## TiO [P-62m]
DFT (r2SCAN) results
heat of formation: -2.8 eV atom⁻¹
observed: TiO (cubic, Fm-3m): formation enthalpy -519.7 kJ/mol (298 K)

## Nb5Ge4 [Pnma]
DFT-PBEsol results
heat of formation: -0.5 eV atom⁻¹

## tetragonal Sr3Ge2O7 [I4/mmm, no. 139]
r2SCAN+rVV10 results
heat of formation: -2.7 eV atom⁻¹

## Ni3AlO6 [P-3m1]
DFT (r2SCAN) results
heat of formation: -1.6 eV atom⁻¹

## orthorhombic Fe5Ga [Cmmm, no. 65]
DFT (r2SCAN) results
heat of formation: -0.1 eV atom⁻¹

## orthorhombic Na2AuBi [Cmcm, no. 63]
DFT (r2SCAN) results
heat of formation: -0.5 eV atom⁻¹

## tetragonal YMn2Ge2 [I4/mmm, no. 139]
DFT (r2SCAN) results
heat of formation: -0.6 eV atom⁻¹

## K2Ta4O11 [R-3c]
r2SCANh results
heat of formation: -3.0 eV atom⁻¹

## monoclinic MgSnAsP [Cc, no. 9]
DFT (r2SCAN) results
heat of formation: -0.4 eV atom⁻¹

## tetragonal HoFe2Ge2 [I4/mmm, no. 139]
DFT (r2SCAN) results
heat of formation: -0.5 eV atom⁻¹

## monoclinic Ti4Cd2O [C2/m, no. 12]
DFT (r2SCAN) results
heat of formation: -0.8 eV atom⁻¹

## orthorhombic CuGaSeS [I212121, no. 24]
hybrid DFT (HSE06) results
heat of formation: -0.7 eV atom⁻¹

## orthorhombic TaNb2Au [Cmmm, no. 65]
DFT (LDA) results
heat of formation: -0.1 eV atom⁻¹

## monoclinic Cs2Sb3Te6 [C2/m, no. 12]
r2SCAN+rVV10 results
heat of formation: -0.5 eV atom⁻¹

## BaNb2O6 [C2221]
hybrid DFT (HSE06) results
heat of formation: -2.9 eV atom⁻¹

## rhombohedral Sr4ZrO6 [R-3c, no. 167]
DFT (r2SCAN) results
heat of formation: -3.2 eV atom⁻¹